First-principles data

| Compound | Symmetry | Method | Result |
|---|---|---|---|
| Zr2TeSe2 | Immm | r2SCAN+rVV10 | bare plasma frequency ω_pl 4.07 eV; root mean square (RMS) electron velocity on the Fermi surface 5.59 ×10⁵ m/s; ρλ 17.5 ×10⁻¹⁶ Ω m²; smallest intraband plasma frequency 2.15 eV; ω_p,max 5.73 eV; electrical resistivity times electron mean free path (ρ·λ) for transport along the best axis 9.97 ×10⁻¹⁶ Ω m² |
| Pd8GeSb2 | C2/m | r2SCAN | bare plasma frequency ω_pl 4.43 eV; root mean square (RMS) electron velocity on the Fermi surface 5.82 ×10⁵ m/s; ρλ 15.7 ×10⁻¹⁶ Ω m²; smallest intraband plasma frequency 3.45 eV; ω_p,max 4.95 eV; electrical resistivity times electron mean free path (ρ·λ) for transport along the best axis 13.8 ×10⁻¹⁶ Ω m² |
| SrHg2 | Imma | r2SCAN | bare plasma frequency ω_pl 4.01 eV; root mean square (RMS) electron velocity on the Fermi surface 5.50 ×10⁵ m/s; ρλ 19.2 ×10⁻¹⁶ Ω m²; smallest intraband plasma frequency 3.73 eV; ω_p,max 4.31 eV; electrical resistivity times electron mean free path (ρ·λ) for transport along the best axis 17.9 ×10⁻¹⁶ Ω m² |
| NbNiRuRh | Pmmm | r2SCAN | bare plasma frequency ω_pl 5.24 eV; root mean square (RMS) electron velocity on the Fermi surface 4.35 ×10⁵ m/s; ρλ 8.83 ×10⁻¹⁶ Ω m²; smallest intraband plasma frequency 4.49 eV; ω_p,max 6.02 eV; electrical resistivity times electron mean free path (ρ·λ) for transport along the best axis 6.43 ×10⁻¹⁶ Ω m² |
| Tm3Cu4Ge4 | Immm | r2SCAN | bare plasma frequency ω_pl 3.25 eV; root mean square (RMS) electron velocity on the Fermi surface 6.22 ×10⁵ m/s; ρλ 30.5 ×10⁻¹⁶ Ω m²; smallest intraband plasma frequency 2.58 eV; ω_p,max 4.00 eV; electrical resistivity times electron mean free path (ρ·λ) for transport along the best axis 22.0 ×10⁻¹⁶ Ω m² |
| ScMgNi2 | Fm-3m | r2SCAN | bare plasma frequency ω_pl 6.36 eV; root mean square (RMS) electron velocity on the Fermi surface 5.71 ×10⁵ m/s; ρλ 7.35 ×10⁻¹⁶ Ω m² |
| Ba2Mg5Ag4 | Fmmm | r2SCAN | bare plasma frequency ω_pl 3.72 eV; root mean square (RMS) electron velocity on the Fermi surface 5.76 ×10⁵ m/s; ρλ 21.9 ×10⁻¹⁶ Ω m²; smallest intraband plasma frequency 3.48 eV; ω_p,max 3.96 eV; electrical resistivity times electron mean free path (ρ·λ) for transport along the best axis 19.6 ×10⁻¹⁶ Ω m² |
| Ba3Ca | Immm | r2SCAN | bare plasma frequency ω_pl 0.75 eV; root mean square (RMS) electron velocity on the Fermi surface 1.75 ×10⁵ m/s; ρλ 168 ×10⁻¹⁶ Ω m²; smallest intraband plasma frequency 0.66 eV; ω_p,max 0.84 eV; electrical resistivity times electron mean free path (ρ·λ) for transport along the best axis 144 ×10⁻¹⁶ Ω m² |
| Sr3MgAg3 | C2/m | r2SCAN | bare plasma frequency ω_pl 3.06 eV; root mean square (RMS) electron velocity on the Fermi surface 4.63 ×10⁵ m/s; ρλ 26.6 ×10⁻¹⁶ Ω m²; smallest intraband plasma frequency 2.62 eV; ω_p,max 3.34 eV; electrical resistivity times electron mean free path (ρ·λ) for transport along the best axis 22.1 ×10⁻¹⁶ Ω m² |
| Na2RaSn | Pmmn | r2SCAN | bare plasma frequency ω_pl 0.39 eV; root mean square (RMS) electron velocity on the Fermi surface 3.13 ×10⁵ m/s; smallest intraband plasma frequency 0.24 eV; ω_p,max 0.53 eV; electrical resistivity times electron mean free path (ρ·λ) for transport along the best axis 684 ×10⁻¹⁶ Ω m² |
| LaPd3P | Aea2 | r2SCAN | bare plasma frequency ω_pl 2.07 eV; root mean square (RMS) electron velocity on the Fermi surface 4.25 ×10⁵ m/s; ρλ 55.0 ×10⁻¹⁶ Ω m²; smallest intraband plasma frequency 2.01 eV; ω_p,max 2.20 eV; electrical resistivity times electron mean free path (ρ·λ) for transport along the best axis 51.5 ×10⁻¹⁶ Ω m² |
| HfRh4Zn2Ge | P4/mmm | r2SCAN | bare plasma frequency ω_pl 3.33 eV; root mean square (RMS) electron velocity on the Fermi surface 5.58 ×10⁵ m/s; ρλ 26.7 ×10⁻¹⁶ Ω m²; smallest intraband plasma frequency 3.09 eV; ω_p,max 3.76 eV; electrical resistivity times electron mean free path (ρ·λ) for transport along the best axis 18.5 ×10⁻¹⁶ Ω m² |
| MnCu5Al6 | Immm | r2SCAN | bare plasma frequency ω_pl 5.41 eV; root mean square (RMS) electron velocity on the Fermi surface 8.20 ×10⁵ m/s; ρλ 14.9 ×10⁻¹⁶ Ω m²; smallest intraband plasma frequency 4.91 eV; ω_p,max 5.79 eV; electrical resistivity times electron mean free path (ρ·λ) for transport along the best axis 13.0 ×10⁻¹⁶ Ω m² |
| CoSeS | P213 | r2SCAN | bare plasma frequency ω_pl 2.32 eV; root mean square (RMS) electron velocity on the Fermi surface 3.20 ×10⁵ m/s; ρλ 33.7 ×10⁻¹⁶ Ω m²; transport spin polarization 100 % |
| Li3ScCd4 | P4/mmm | r2SCAN | bare plasma frequency ω_pl 5.87 eV; root mean square (RMS) electron velocity on the Fermi surface 7.46 ×10⁵ m/s; ρλ 11.4 ×10⁻¹⁶ Ω m²; smallest intraband plasma frequency 5.49 eV; ω_p,max 6.05 eV; electrical resistivity times electron mean free path (ρ·λ) for transport along the best axis 10.7 ×10⁻¹⁶ Ω m² |
| Zr2Ni12P7 | P-6 | r2SCAN | bare plasma frequency ω_pl 1.55 eV; root mean square (RMS) electron velocity on the Fermi surface 1.77 ×10⁵ m/s; ρλ 39.8 ×10⁻¹⁶ Ω m²; smallest intraband plasma frequency 1.25 eV; ω_p,max 2.02 eV; electrical resistivity times electron mean free path (ρ·λ) for transport along the best axis 23.8 ×10⁻¹⁶ Ω m² |
| Nb3ZnC | Cmcm | r2SCAN | bare plasma frequency ω_pl 3.27 eV; root mean square (RMS) electron velocity on the Fermi surface 3.24 ×10⁵ m/s; ρλ 15.6 ×10⁻¹⁶ Ω m²; smallest intraband plasma frequency 2.37 eV; ω_p,max 4.46 eV; electrical resistivity times electron mean free path (ρ·λ) for transport along the best axis 8.94 ×10⁻¹⁶ Ω m² |
| IrZn | P-6m2 | r2SCAN | bare plasma frequency ω_pl 7.27 eV; root mean square (RMS) electron velocity on the Fermi surface 8.88 ×10⁵ m/s; ρλ 8.52 ×10⁻¹⁶ Ω m²; smallest intraband plasma frequency 6.59 eV; ω_p,max 8.46 eV; electrical resistivity times electron mean free path (ρ·λ) for transport along the best axis 6.37 ×10⁻¹⁶ Ω m² |
| Mg5TaIr6 | Immm | r2SCAN | bare plasma frequency ω_pl 5.40 eV; root mean square (RMS) electron velocity on the Fermi surface 7.15 ×10⁵ m/s; ρλ 12.9 ×10⁻¹⁶ Ω m²; smallest intraband plasma frequency 4.73 eV; ω_p,max 5.77 eV; electrical resistivity times electron mean free path (ρ·λ) for transport along the best axis 11.6 ×10⁻¹⁶ Ω m² |
| Ga5AlSn | P4/mmm | r2SCAN | bare plasma frequency ω_pl 8.65 eV; root mean square (RMS) electron velocity on the Fermi surface 12.5 ×10⁵ m/s; ρλ 8.72 ×10⁻¹⁶ Ω m²; smallest intraband plasma frequency 8.22 eV; ω_p,max 8.86 eV; electrical resistivity times electron mean free path (ρ·λ) for transport along the best axis 8.32 ×10⁻¹⁶ Ω m² |
| Eu2Ru2O7 | Fd-3m | r2SCAN | bare plasma frequency ω_pl 0.97 eV; root mean square (RMS) electron velocity on the Fermi surface 0.65 ×10⁵ m/s; ρλ 41.4 ×10⁻¹⁶ Ω m²; transport spin polarization 24 % |
| CaPd2Al | P63/mmc | r2SCAN | bare plasma frequency ω_pl 6.20 eV; root mean square (RMS) electron velocity on the Fermi surface 8.64 ×10⁵ m/s; ρλ 11.4 ×10⁻¹⁶ Ω m²; smallest intraband plasma frequency 5.25 eV; ω_p,max 6.63 eV; electrical resistivity times electron mean free path (ρ·λ) for transport along the best axis 10.2 ×10⁻¹⁶ Ω m² |
| V2WCr3 | Cmmm | r2SCAN | bare plasma frequency ω_pl 5.87 eV; root mean square (RMS) electron velocity on the Fermi surface 4.87 ×10⁵ m/s; ρλ 7.80 ×10⁻¹⁶ Ω m²; smallest intraband plasma frequency 5.51 eV; ω_p,max 6.25 eV; electrical resistivity times electron mean free path (ρ·λ) for transport along the best axis 6.89 ×10⁻¹⁶ Ω m² |
| Hf2Co2Ga | Immm | r2SCAN | bare plasma frequency ω_pl 3.87 eV; root mean square (RMS) electron velocity on the Fermi surface 3.98 ×10⁵ m/s; ρλ 14.4 ×10⁻¹⁶ Ω m²; smallest intraband plasma frequency 2.77 eV; ω_p,max 4.60 eV; electrical resistivity times electron mean free path (ρ·λ) for transport along the best axis 10.7 ×10⁻¹⁶ Ω m² |